DFT results

[PBEsol] vanadium sesquioxide (space group C2/m, No. 12): density of electronic states g(E) within roughly 0.2 eV on either side of the Fermi level = 0.636 states/eV per atom
[PBEsol] Ta₂PtPd₄ (space group C2/m, No. 12), (100) surface plane, 13.3 Å thick: density of electronic states g(E) within roughly 0.2 eV on either side of the Fermi level = 0.592 states/eV per atom
[HISS] Ti₄Mo (space group I4/m, No. 87), (100) surface plane, 10.7 Å thick: density of electronic states g(E) within roughly 0.2 eV on either side of the Fermi level = 0.906 states/eV per atom
[HSE06] LaIr₂Al₂ (space group P4/nmm, No. 129), (100) surface plane, 6.4 Å thick: density of electronic states g(E) within roughly 0.2 eV on either side of the Fermi level = 0.466 states/eV per atom
[BLYP] Mg4La5Al (space group P4/mmm), (110) surface, 5.5 Å film: density of electronic states g(E) within roughly 0.2 eV on either side of the Fermi level = 1.599 states/eV per atom
[r2SCAN] Sc₂PdGa₃ (space group P6₃/mmc, No. 194), (10-10) surface plane, 4.6 Å thick: density of electronic states g(E) within roughly 0.2 eV on either side of the Fermi level = 0.863 states/eV per atom
[r2SCAN+SOC] Sr6RhSb2 (space group P-62m): density of electronic states g(E) within roughly 0.2 eV on either side of the Fermi level = 0.750 states/eV per atom
[r2SCAN+rVV10] Sr₃Co₂O₄Cl₂ (space group I4/mmm, No. 139), (101) surface plane, 11.4 Å thick (remark: doubtful): density of electronic states g(E) within roughly 0.2 eV on either side of the Fermi level = 0.158 states/eV per atom
[PBEsol] Ti₅Sb₃, slab model of the (101) surface, thickness of about 7 Å, with substitution of the outermost Ti by Zr: density of electronic states g(E) within roughly 0.2 eV on either side of the Fermi level = 1.090 states/eV per atom
[r2SCAN] Sc6GeS5 (space group C2/m), (010) surface, 5.5 Å film: density of electronic states g(E) within roughly 0.2 eV on either side of the Fermi level = 0.383 states/eV per atom
[HSE12] Sc5Ru4Au (space group P4/mmm), (101) surface, 9.4 Å film: density of electronic states g(E) within roughly 0.2 eV on either side of the Fermi level = 0.401 states/eV per atom
[r2SCAN] Zr₅S₂ (space group C2/c, No. 15), (001) surface plane, 12.7 Å thick: density of electronic states g(E) within roughly 0.2 eV on either side of the Fermi level = 0.765 states/eV per atom
[r2SCAN] Zr₅C₂N₃ (space group I4/mmm, No. 139): density of electronic states g(E) within roughly 0.2 eV on either side of the Fermi level = 0.256 states/eV per atom
[N12] Ti₂W (space group P2₁/m, No. 11), (010) surface plane, 11.2 Å thick: density of electronic states g(E) within roughly 0.2 eV on either side of the Fermi level = 1.414 states/eV per atom
[r2SCAN] La2Ru2Ga2C, (100) film, about 13 Å thick (on the ordered crystal's own axes), with Al for the outermost Ga: density of electronic states g(E) within roughly 0.2 eV on either side of the Fermi level = 0.591 states/eV per atom
[LDA] Mg₆In₂Ga (space group P-62m, No. 189), (10-10) surface plane, 13.9 Å thick (remark: doubtful: the k-mesh, or the interpolation on it, may be too coarse): density of electronic states g(E) within roughly 0.2 eV on either side of the Fermi level = 0.313 states/eV per atom
[PBEsol] IrCo₇ (space group R-3m, No. 166): density of electronic states g(E) within roughly 0.2 eV on either side of the Fermi level = 1.266 states/eV per atom, electron spin polarization in an energy window around EF = -47.00 %, G_VRH = 123.2 GPa, Young's modulus E in the Hill approximation = 316.2 GPa, stiffness matrix element C11 = 452.7 GPa, stiffness matrix element C12 = 165.4 GPa
[PBEsol] Sc4GaC2Sb (space group P-6m2): density of electronic states g(E) within roughly 0.2 eV on either side of the Fermi level = 0.384 states/eV per atom, G_VRH = 64.26 GPa, Young's modulus E in the Hill approximation = 158.7 GPa, stiffness matrix element C11 = 198.2 GPa, stiffness matrix element C12 = 63.87 GPa, stiffness matrix element C13 = 46.32 GPa
[PBEsol] Ni₂GaGe₂ (space group Pmmn, No. 59): density of electronic states g(E) within roughly 0.2 eV on either side of the Fermi level = 0.357 states/eV per atom, G_VRH = 45.67 GPa, Young's modulus E in the Hill approximation = 122.8 GPa, VRH Poisson's ratio = 0.345, aggregate compressional wave velocity VP = 4.918 km/s, polycrystalline shear wave velocity = 2.395 km/s
[WC] TiSiGe (space group Fdd2, No. 43), (010) surface plane, 4.3 Å thick: density of electronic states g(E) within roughly 0.2 eV on either side of the Fermi level = 0.762 states/eV per atom
[TM] Ti₅PtZn₂ (space group I4/mmm, No. 139): density of electronic states g(E) within roughly 0.2 eV on either side of the Fermi level = 1.125 states/eV per atom
[HSE06] dinickel boride (space group Pnma, No. 62), (001) surface plane, 12.5 Å thick: density of electronic states g(E) within roughly 0.2 eV on either side of the Fermi level = 0.377 states/eV per atom
[HSEsol] TiCoSi₄ (space group R-3m, No. 166), (11-20) surface plane, 7.2 Å thick: density of electronic states g(E) within roughly 0.2 eV on either side of the Fermi level = 0.391 states/eV per atom
[LDA] La₃As₂S (space group Immm, No. 71): density of electronic states g(E) within roughly 0.2 eV on either side of the Fermi level = 0.320 states/eV per atom